{"compound": "monoclinic RbAlP (rubidium aluminum phosphide)", "space_group": "C2/m", "method": "PBEsol", "directional harmonic mean hole mass ⟨1/m_h*⟩⁻¹ [m_e]": 0.469, "VRH shear modulus G [GPa]": 20.63, "Young's modulus E in the Hill approximation [GPa]": 50.56, "ν (Hill average)": 0.226, "isotropic aggregate V_P [km s⁻¹]": 4.299}
{"compound": "tetragonal Pb2ZnS3 (lead zinc sulfide)", "space_group": "I4/mmm", "method": "r2SCAN", "directional harmonic mean hole mass ⟨1/m_h*⟩⁻¹ [m_e]": 0.494}
{"compound": "trigonal In2Ge2O5", "space_group": "P-3m1", "method": "r2SCAN", "directional harmonic mean hole mass ⟨1/m_h*⟩⁻¹ [m_e]": 1.212, "median photon energy of the optical transitions [eV]": 4.592}
{"compound": "monoclinic RuO4 (ruthenium oxide)", "space_group": "C2/c", "system": "-3% biaxial strain in the (100) plane", "method": "r2SCAN+D3(BJ)", "remark": "doubtful", "directional harmonic mean hole mass ⟨1/m_h*⟩⁻¹ [m_e]": 2.172}
{"compound": "orthorhombic CO2", "space_group": "Pbcn", "method": "r2SCAN-L", "remark": "doubtful", "directional harmonic mean hole mass ⟨1/m_h*⟩⁻¹ [m_e]": 3.821}
{"compound": "triclinic Cu2B2SSe3", "space_group": "P1", "method": "r2SCAN", "directional harmonic mean hole mass ⟨1/m_h*⟩⁻¹ [m_e]": 0.432}
{"compound": "rhombohedral Ca4ZnS5 (calcium zinc sulfide)", "space_group": "R-3m", "method": "PBEsol", "directional harmonic mean hole mass ⟨1/m_h*⟩⁻¹ [m_e]": 0.533}
{"compound": "C6H6AlIO2", "space_group": "P-1", "system": "at 0.5 GPa", "method": "HSE06+D3", "remark": "doubtful", "directional harmonic mean hole mass ⟨1/m_h*⟩⁻¹ [m_e]": 3.074}
{"compound": "cubic Li2MoSe4 (lithium molybdenum selenide)", "space_group": "Fd-3m", "method": "PBEsol+U", "directional harmonic mean hole mass ⟨1/m_h*⟩⁻¹ [m_e]": 0.399, "VRH shear modulus G [GPa]": 13.58, "Young's modulus E in the Hill approximation [GPa]": 35.64, "c11 [GPa]": 54.94, "c12 [GPa]": 19.89}
{"compound": "YGaH6", "space_group": "Fm-3m", "method": "r2SCAN", "directional harmonic mean hole mass ⟨1/m_h*⟩⁻¹ [m_e]": 0.518, "VRH shear modulus G [GPa]": 20.95, "Young's modulus E in the Hill approximation [GPa]": 54.67, "c11 [GPa]": 110.7, "c12 [GPa]": 14.75}
{"compound": "orthorhombic KHS", "space_group": "Pmc2_1", "method": "PBEsol+D3(BJ)", "remark": "doubtful", "directional harmonic mean hole mass ⟨1/m_h*⟩⁻¹ [m_e]": 4.164}
{"compound": "orthorhombic ordered Zr0.5Ti0.5O2", "space_group": "Pmmm", "system": "+1.2% uniaxial strain along [010]", "method": "r2SCAN", "directional harmonic mean hole mass ⟨1/m_h*⟩⁻¹ [m_e]": 2.336, "elastic strain energy [meV atom⁻¹]": 1.878, "uniaxial normal stress (compression negative) [GPa]": 4.606}
{"compound": "orthorhombic Y3GaO6 (yttrium gallium oxide)", "space_group": "Cmc2_1", "system": "+2% biaxial strain in the (001) plane, other dimensions held", "method": "PBEsol", "remark": "doubtful", "directional harmonic mean hole mass ⟨1/m_h*⟩⁻¹ [m_e]": 1.748}
{"compound": "tetragonal CdSc2O4 (cadmium scandium oxide)", "space_group": "P-42m", "method": "r2SCAN", "directional harmonic mean hole mass ⟨1/m_h*⟩⁻¹ [m_e]": 1.945, "VRH shear modulus G [GPa]": 22.73, "Young's modulus E in the Hill approximation [GPa]": 62.25, "c11 [GPa]": 101.3, "c12 [GPa]": 84.91}
{"compound": "monoclinic Ta2O5 (tantalum oxide)", "space_group": "C2/m", "system": "-2.25% biaxial strain in the (010) plane, other dimensions held", "method": "r2SCAN", "remark": "doubtful: it relaxed to a cell whose proportions differ from the given one's by over 8%", "directional harmonic mean hole mass ⟨1/m_h*⟩⁻¹ [m_e]": 1.246, "elastic strain energy [meV atom⁻¹]": 14.05, "average in-plane stress (tensile positive) [GPa]": -5.564}
{"compound": "Ni3ZnO7", "space_group": "R-3", "system": "+1% biaxial strain in the (0001) plane", "method": "PBEsol", "remark": "doubtful", "directional harmonic mean hole mass ⟨1/m_h*⟩⁻¹ [m_e]": 5.381}
{"compound": "PbAu2SiSe4", "space_group": "I222", "method": "r2SCAN", "directional harmonic mean hole mass ⟨1/m_h*⟩⁻¹ [m_e]": 0.641}
{"compound": "rhombohedral Ba3P2O8", "space_group": "R-3m", "method": "PBEsol", "remark": "doubtful: two programs disagree under PBEsol", "directional harmonic mean hole mass ⟨1/m_h*⟩⁻¹ [m_e]": 1.964}
{"compound": "orthorhombic ordered Cs0.5K1.5S", "space_group": "Fmmm", "method": "r2SCAN", "remark": "doubtful", "directional harmonic mean hole mass ⟨1/m_h*⟩⁻¹ [m_e]": 3.309}
{"compound": "hexagonal CsKPdSi2 (cesium potassium palladium silicide)", "space_group": "P-6m2", "method": "PBEsol", "remark": "doubtful", "directional harmonic mean hole mass ⟨1/m_h*⟩⁻¹ [m_e]": 0.689}
{"compound": "cubic YNiSb (yttrium nickel antimonide)", "space_group": "F-43m", "system": "-0.8% biaxial strain in the (001) plane", "method": "r2SCAN", "directional harmonic mean hole mass ⟨1/m_h*⟩⁻¹ [m_e]": 0.234, "elastic strain energy [meV atom⁻¹]": 2.062, "average in-plane stress (tensile positive) [GPa]": -1.881}
{"compound": "triclinic Sr4As2ClBr", "space_group": "P-1", "system": "at 3 GPa", "method": "PBEsol", "remark": "doubtful: the gap is so narrow that the bands may be inverted", "directional harmonic mean hole mass ⟨1/m_h*⟩⁻¹ [m_e]": 0.219}
{"compound": "orthorhombic MgZn3STe3", "space_group": "Amm2", "system": "+1% uniaxial strain along [100]", "method": "BLYP", "directional harmonic mean hole mass ⟨1/m_h*⟩⁻¹ [m_e]": 0.268}
{"compound": "rhombohedral Pb2BiNbO6 (lead bismuth niobium oxide)", "space_group": "R3", "method": "LDA", "directional harmonic mean hole mass ⟨1/m_h*⟩⁻¹ [m_e]": 0.667}
{"compound": "trigonal Fr3HI2", "space_group": "P-3m1", "method": "HSEsol", "remark": "doubtful", "directional harmonic mean hole mass ⟨1/m_h*⟩⁻¹ [m_e]": 6.692}
{"compound": "monoclinic C2BiO3", "space_group": "C2/m", "method": "LDA", "directional harmonic mean hole mass ⟨1/m_h*⟩⁻¹ [m_e]": 0.607}
{"compound": "monoclinic C12H16CdN2S8", "space_group": "C2/m", "system": "-1.6% biaxial strain in the (010) plane", "method": "LDA", "remark": "doubtful", "directional harmonic mean hole mass ⟨1/m_h*⟩⁻¹ [m_e]": 2.947}
{"compound": "Al2GaTe3", "space_group": "C2/m", "method": "LDA", "directional harmonic mean hole mass ⟨1/m_h*⟩⁻¹ [m_e]": 0.494}
{"compound": "triclinic C6H12S2", "space_group": "P-1", "method": "r2SCAN+D3(BJ)", "remark": "doubtful", "directional harmonic mean hole mass ⟨1/m_h*⟩⁻¹ [m_e]": 5.200}
{"compound": "N", "space_group": "C2/c", "system": "at 6 GPa", "method": "LDA", "directional harmonic mean hole mass ⟨1/m_h*⟩⁻¹ [m_e]": 2.981}
{"compound": "orthorhombic CaB2O4", "space_group": "Cccm", "method": "LAK", "remark": "doubtful", "directional harmonic mean hole mass ⟨1/m_h*⟩⁻¹ [m_e]": 1.367}
{"compound": "monoclinic LiAsO2", "space_group": "P2_1/m", "method": "LDA", "remark": "doubtful: it relaxed to a cell whose proportions differ from the given one's by over 8%", "directional harmonic mean hole mass ⟨1/m_h*⟩⁻¹ [m_e]": 1.504}